With r2SCAN+rVV10, we obtain for the etch step *Ni + *F → NiF(g) (the Ni is an adatom, and takes F from the terrace) on (111) surface of nickel carrying 1.2 F per nm² on the terrace (surface unit cell of 0.83 nm²) (remark: not checked against measurements) an energy change of the surface reaction up to the adsorbed products, without desorption of -0.12 eV. Calculations on the reaction iPr-dad* → CH3CH(CH2)NCHCHNCH(CH3)CH3* + H* on Al-terminated NiAl(100) (iPr-dad: 1,4-diisopropyl-1,4-diazabutadiene) with r2SCAN+rVV10//rev-vdW-DF2 (remark: not checked against measurements) yield a reaction energy for separately adsorbed reactants and products of -0.69 eV. Calculations on the reaction Ta((CH3)3CN)(HN(CH3)2)(N(CH3)2)2N* → Ta((CH3)3CN)(N(CH3)2)2N* + HN(CH3)2* on N-terminated ε-TaN(10-11) with r2SCAN+rVV10//rev-vdW-DF2 (remark: this method puts whole depositions too far uphill) yield a reaction energy for separately adsorbed reactants and products of -1.63 eV. With r2SCAN on r2SCAN+rVV10 geometries, we obtain for the reaction Al-O + HCl → Al-Cl + H-O of one molecule with one Al-O bond in vitreous Al3O3N (attack at Al bearing 4 O and 1 N, one 1.83 Å bond chosen as representative, leaving O attached to 3 Al with its other bonds 114° and 129° from it) (remark: the same calculation in r2SCAN+rVV10 missed its lab check on reaction energies; a learned potential made the glass; other bonds change too; the search is unsure in glasses with a metal; the molecule falls apart with no barrier; the attacked bond doesn't fully break) an overall reaction energy from the free gas molecule and guest-free glass to the product (negative if downhill) of 3.25 eV. With optB88-vdW//rev-vdW-DF2, we obtain for the elementary step C2H5* → CH3* + CH2* over Al/Cu-terminated CuAl2(101) (θ phase) (remark: not checked against measurements) a reaction energy for separately adsorbed reactants and products of 0.39 eV. Calculations on the reaction Si-O + H2S → Si-SH + H-O of one molecule with one Si-O bond in organosilicate glass (SiCOH) with 25% of the bridging O atoms replaced by CH2 (Si32C16O48H32 supercell) (average of 3 typical bonds) with rev-vdW-DF2 on r2SCAN+rVV10 geometries (remark: the same calculation in r2SCAN+rVV10 missed its lab check on reaction energies; the glass is a bond-switching model; at some sites the attacked bond doesn't fully break) yield an overall reaction energy from the free gas molecule and guest-free glass to the product (negative if downhill) of 1.57 eV. With rev-vdW-DF2, we obtain for N2H4* → 2 NH2* on CO-precovered Mo(110) (12.5 CO/nm²) (1.12 nm² surface supercell) (remark: not checked against measurements) a reaction energy for separately adsorbed reactants and products of -1.43 eV. With rev-vdW-DF2, we obtain for the surface reaction SiH2Cl2* → SiH2Cl* + Cl* over Si-terminated CoSi2(111) with a preadsorbed ethylcyclopentadienyl density of 3.4 per nm² (1.49 nm² surface supercell) (remark: not checked against measurements; the layer rearranges into a lower form than its reference; the layer has a lower arrangement that the search missed) a reaction energy for separately adsorbed reactants and products of 0.41 eV. Calculations on the reaction Ga-O + HBr → Ga-Br + H-O of one molecule with one Ga-O bond in amorphous Ga2O3 (at one 1.79 Å bond picked for a low transition state and for a low product, with the attacked Ga bonded to 4 O, and the leaving O to 2 Ga at an angle of 103° to the bond) with r2SCAN+rVV10 (remark: this method missed its lab check on reaction energies; a learned potential made the glass; other bonds change too; the search is unsure in glasses with a metal; the molecule falls apart with no barrier; the attacked bond doesn't fully break) yield an overall reaction energy from the free gas molecule and guest-free glass to the product (negative if downhill) of -1.68 eV. With r2SCAN+rVV10//rev-vdW-DF2, we obtain for the bond scission of adsorbed CHCCCHCHO that gives CHCCCHCO* and H* on rhodium (100) (remark: not checked against measurements) a reaction energy for separately adsorbed reactants and products of -0.51 eV. Calculations on the reaction Al(Cp)* → Al* + (Cp)* on Al-terminated Ni2Al3(10-11) with r2SCAN+rVV10//rev-vdW-DF2 (remark: this method puts whole depositions too far uphill) yield a reaction energy for separately adsorbed reactants and products of -0.78 eV. Calculations on the reaction Si-Si + HCl → Si-Cl + H-Si of one molecule with one Si-Si bond in silicon-rich hydrogenated amorphous silicon nitride (SiN:H) with 13% H (modelled as Si52N56H16) (at one 2.43 Å bond picked for a low transition state, with the attacked Si bonded to 3 N and 1 Si, and the leaving Si to 1 H, 2 N and 1 Si at angles of 106°, 110° and 117° to the bond) with r2SCAN+rVV10 (remark: this method missed its lab check on reaction energies; the glass is a bond-switching model; other bonds change too; the attacked bond doesn't fully break) yield an overall reaction energy from the free gas molecule and guest-free glass to the product (negative if downhill) of 0.21 eV.